formula	space group	system	functional	remark	result
3C-silicon carbide	-	bromine-for-carbon substitution (Br_C), q = +1, defect density 1×10²⁰ cm⁻³, without phonon-carrier scattering	HSE06 (partly with r2SCAN force constants) + T-matrix and Boltzmann transport	the same calculation in r2SCAN missed its lab check on dopants that give free carriers; from a small supercell, whose images affect the defect strongly	average phonon-defect scattering rate at 2 THz due to the mass difference only 0.45 ns⁻¹; average phonon-defect scattering rate at 3 THz due to the mass difference only 3.1 ns⁻¹; average phonon-defect scattering rate at 4 THz due to the mass difference only 16 ns⁻¹; average phonon-defect scattering rate at 6 THz due to the mass difference only 250 ns⁻¹; average phonon-defect scattering rate at 8 THz due to the mass difference only 110 ns⁻¹; average phonon-defect scattering rate at 12 THz due to the mass difference only 61 ns⁻¹
α-Al2O3	R-3c	V on Al's site, neutral, 2 unpaired electrons, 1e20 defects/cm³	PBEsol (partly with r2SCAN force constants) + T-matrix and Boltzmann transport	the same calculation in r2SCAN missed its lab check; leaves out scattering by the defect's spin or reorientation; sensitive to a small gap between the defect's levels	average phonon-defect scattering rate at 2 THz due to the mass difference only 0.069 ns⁻¹; average phonon-defect scattering rate at 3 THz due to the mass difference only 0.43 ns⁻¹; average phonon-defect scattering rate at 4 THz due to the mass difference only 1.8 ns⁻¹; average phonon-defect scattering rate at 6 THz due to the mass difference only 29 ns⁻¹; average phonon-defect scattering rate at 8 THz due to the mass difference only 57 ns⁻¹; average phonon-defect scattering rate at 12 THz due to the mass difference only 27 ns⁻¹
indium gallium zinc oxide	R3m	nitrogen-for-oxygen substitution (N_O), ordered cell, site: O, coordination: 3 Ga + 1 Zn, charge: 0, unpaired electrons: 1, defect conc.: 1E+20 cm-3	HSE06 (partly with r2SCAN force constants) + T-matrix and Boltzmann transport	the same calculation in r2SCAN missed its lab check; leaves out scattering by the defect's spin or reorientation; the real, disordered material conducts heat much less well	average phonon-defect scattering rate at 1.5 THz due to the mass difference only 0.00037 ns⁻¹
alpha-beryllium oxide	-	antimony-for-beryllium substitution (Sb_Be), q = +3, defect density 1×10²⁰ cm⁻³, without phonon-carrier scattering	r2SCAN + T-matrix and Boltzmann transport	this method missed its lab check on dopants that give free carriers; its structure depends on the supercell's size	average phonon-defect scattering rate at 3 THz due to the mass difference only 26 ns⁻¹; average phonon-defect scattering rate at 4 THz due to the mass difference only 430 ns⁻¹; average phonon-defect scattering rate at 6 THz due to the mass difference only 130 ns⁻¹; average phonon-defect scattering rate at 8 THz due to the mass difference only 56 ns⁻¹; average phonon-defect scattering rate at 12 THz due to the mass difference only 48 ns⁻¹; average phonon-defect scattering rate at 16 THz due to the mass difference only 58 ns⁻¹
zinc-blende gallium arsenide	F-43m	zirconium-for-gallium substitution (Zr_Ga), charge state q = 0, spin S = 1/2, defect density 1×10²⁰ cm⁻³	r2SCAN + T-matrix and Boltzmann transport	this method missed its lab check; leaves out scattering by the defect's spin or reorientation	average phonon-defect scattering rate at 0.5 THz due to the mass difference only 0.0011 ns⁻¹; average phonon-defect scattering rate at 1 THz due to the mass difference only 0.022 ns⁻¹; average phonon-defect scattering rate at 1.5 THz due to the mass difference only 0.20 ns⁻¹; average phonon-defect scattering rate at 2 THz due to the mass difference only 2.0 ns⁻¹; average phonon-defect scattering rate at 3 THz due to the mass difference only 3.0 ns⁻¹; average phonon-defect scattering rate at 4 THz due to the mass difference only 0.55 ns⁻¹
wurtzite zinc oxide	P6_3mc	bromine-for-oxygen substitution (Br_O), q = +1, defect density 1×10²⁰ cm⁻³, without phonon-carrier scattering	HSE06 (partly with r2SCAN force constants) + T-matrix and Boltzmann transport	the same calculation in r2SCAN missed its lab check on dopants that give free carriers; the longest shear waves are probably too slow	average phonon-defect scattering rate at 0.5 THz due to the mass difference only 0.010 ns⁻¹; average phonon-defect scattering rate at 1 THz due to the mass difference only 0.16 ns⁻¹
wurtzite aluminum nitride	P6_3mc	cobalt-for-aluminum substitution (Co_Al), charge state +1, 5 unpaired electrons, free-carrier scattering neglected, defect concentration 1 × 10²⁰ cm⁻³	r2SCAN + T-matrix and Boltzmann transport	this method missed its lab check on dopants that give free carriers; leaves out scattering by the defect's spin or reorientation	average phonon-defect scattering rate at 2 THz due to the mass difference only 0.18 ns⁻¹; average phonon-defect scattering rate at 3 THz due to the mass difference only 1.1 ns⁻¹; average phonon-defect scattering rate at 4 THz due to the mass difference only 4.8 ns⁻¹; average phonon-defect scattering rate at 6 THz due to the mass difference only 72 ns⁻¹; average phonon-defect scattering rate at 8 THz due to the mass difference only 55 ns⁻¹; average phonon-defect scattering rate at 12 THz due to the mass difference only 45 ns⁻¹
zinc-blende Ge0.5Si0.5	-	oxygen-for-germanium substitution (O_Ge), ordered supercell, q = -1, 1 unpaired electron, off-site O (interstitial–vacancy-like), no phonon–carrier scattering, 1×10²⁰ cm⁻³	PBEsol (partly with r2SCAN force constants) + T-matrix and Boltzmann transport	the same calculation in r2SCAN missed its lab check on dopants that give free carriers; leaves out scattering by the defect's spin or reorientation; from a small supercell, whose images affect the defect strongly; the real, disordered material conducts heat much less well; rough, as an atom is too loosely held to be harmonic; the force constants are rough	average phonon-defect scattering rate at 0.5 THz due to the mass difference only 0.0071 ns⁻¹; average phonon-defect scattering rate at 1 THz due to the mass difference only 0.11 ns⁻¹; average phonon-defect scattering rate at 1.5 THz due to the mass difference only 0.60 ns⁻¹; average phonon-defect scattering rate at 2 THz due to the mass difference only 2.3 ns⁻¹; average phonon-defect scattering rate at 3 THz due to the mass difference only 24 ns⁻¹; average phonon-defect scattering rate at 4 THz due to the mass difference only 58 ns⁻¹
c-silicon	-	substitutional manganese (Mn_Si), charge state +1, 2 unpaired electrons, free-carrier scattering neglected, defect concentration 1 × 10²⁰ cm⁻³	PBEsol (partly with r2SCAN force constants) + T-matrix and Boltzmann transport	the same calculation in r2SCAN missed its lab check on dopants that give free carriers; leaves out scattering by the defect's spin or reorientation; from a small supercell, whose images affect the defect strongly; sensitive to a small gap between the defect's levels	average phonon-defect scattering rate at 1 THz due to the mass difference only 0.032 ns⁻¹; average phonon-defect scattering rate at 1.5 THz due to the mass difference only 0.19 ns⁻¹; average phonon-defect scattering rate at 2 THz due to the mass difference only 0.79 ns⁻¹; average phonon-defect scattering rate at 3 THz due to the mass difference only 18 ns⁻¹; average phonon-defect scattering rate at 4 THz due to the mass difference only 34 ns⁻¹; average phonon-defect scattering rate at 6 THz due to the mass difference only 20 ns⁻¹
alpha-gallium oxide	-	tungsten-for-gallium substitution (W_Ga), q = +3, defect density 1×10²⁰ cm⁻³, without phonon-carrier scattering	r2SCAN + T-matrix and Boltzmann transport	this method missed its lab check on dopants that give free carriers	average phonon-defect scattering rate at 1.5 THz due to the mass difference only 0.92 ns⁻¹; average phonon-defect scattering rate at 2 THz due to the mass difference only 4.5 ns⁻¹; average phonon-defect scattering rate at 3 THz due to the mass difference only 97 ns⁻¹; average phonon-defect scattering rate at 4 THz due to the mass difference only 64 ns⁻¹; average phonon-defect scattering rate at 6 THz due to the mass difference only 43 ns⁻¹; average phonon-defect scattering rate at 8 THz due to the mass difference only 41 ns⁻¹
zinc-blende indium phosphide	-	potassium-for-indium substitution (K_In), q = -2, K relaxed off-site, no electron–phonon scattering, defect density 1e20 cm⁻³	r2SCAN + T-matrix and Boltzmann transport	this method missed its lab check on dopants that give free carriers	average phonon-defect scattering rate at 0.5 THz due to the mass difference only 0.022 ns⁻¹; average phonon-defect scattering rate at 1 THz due to the mass difference only 0.40 ns⁻¹; average phonon-defect scattering rate at 1.5 THz due to the mass difference only 2.8 ns⁻¹; average phonon-defect scattering rate at 2 THz due to the mass difference only 15 ns⁻¹; average phonon-defect scattering rate at 3 THz due to the mass difference only 76 ns⁻¹
wurtzite gallium nitride	-	cerium-for-gallium substitution (Ce_Ga), q = +1, defect density 1×10²⁰ cm⁻³, without phonon-carrier scattering	PBEsol (partly with r2SCAN force constants) + T-matrix and Boltzmann transport	the same calculation in r2SCAN missed its lab check on dopants that give free carriers	average phonon-defect scattering rate at 1 THz due to the mass difference only 0.054 ns⁻¹; average phonon-defect scattering rate at 1.5 THz due to the mass difference only 0.32 ns⁻¹; average phonon-defect scattering rate at 2 THz due to the mass difference only 1.3 ns⁻¹; average phonon-defect scattering rate at 3 THz due to the mass difference only 17 ns⁻¹; average phonon-defect scattering rate at 4 THz due to the mass difference only 66 ns⁻¹; average phonon-defect scattering rate at 6 THz due to the mass difference only 24 ns⁻¹
sphalerite zinc telluride	-	carbon-for-zinc substitution (C_Zn), neutral, defect concentration 1 × 10²⁰ cm⁻³	r2SCAN + T-matrix and Boltzmann transport	this method missed its lab check	average phonon-defect scattering rate at 0.5 THz due to the mass difference only 0.015 ns⁻¹; average phonon-defect scattering rate at 1 THz due to the mass difference only 0.35 ns⁻¹; average phonon-defect scattering rate at 1.5 THz due to the mass difference only 3.9 ns⁻¹; average phonon-defect scattering rate at 2 THz due to the mass difference only 19 ns⁻¹
c-indium oxide	-	bismuth-for-indium substitution (Bi_In), 1 × 10²⁰ cm⁻³ defects in the +2 charge state on C2 indium sites, excluding phonon scattering by free carriers	HSE06 (partly with r2SCAN force constants) + T-matrix and Boltzmann transport	the same calculation in r2SCAN missed its lab check on dopants that give free carriers	average phonon-defect scattering rate at 0.5 THz due to the mass difference only 0.010 ns⁻¹; average phonon-defect scattering rate at 1 THz due to the mass difference only 0.18 ns⁻¹; average phonon-defect scattering rate at 1.5 THz due to the mass difference only 1.2 ns⁻¹; average phonon-defect scattering rate at 2 THz due to the mass difference only 5.9 ns⁻¹; average phonon-defect scattering rate at 3 THz due to the mass difference only 35 ns⁻¹; average phonon-defect scattering rate at 4 THz due to the mass difference only 32 ns⁻¹